Simulation summary

[DD-PBE0 on HSE06 geometries] wurtzite ZnO (P6₃mc), silver-for-zinc substitution complexed with a zinc vacancy, charge 0, spin 1/2, about Cs symmetry, nucleus: Zn with 4 O at 1.96 to 1.98 Å, 4.39 Å from the atom with the most spin, mean of 2 alike (remark: the isotropic part lacks core polarization): ⁶⁷Zn Fermi contact parameter a = -1.51 MHz, b(⁶⁷Zn) (hyperfine convention A∥ = a + 2b) = 0.19 MHz